Computed values

InGaZnO4 in the amorphous state, O atom (bonded to 1 In and 2 Ga; 3.51 Å from the defect) at an O vacancy holding two H (charge +2; as one H on metal and a hydroxyl; the missing O was bonded to 2 In and 1 Zn; nearest metals In at 2.0 Å, In at 2.3 Å, Zn at 2.7 Å, Ga at 3.4 Å and Ga at 3.6 Å) by r²SCAN (remark: not checked against measurements; a learned potential made the glass; the structure isn't a minimum in HSE06; without the cell's charged background, about 0.2 eV higher per unit of positive charge; with the core hole its sign may differ) -> initial-state ΔBE(O 1s) vs. the O mean in the defect-free film -0.41 eV, initial-state O 1s core-level binding energy shift relative to the same atom in the defect-free structure 0.17 eV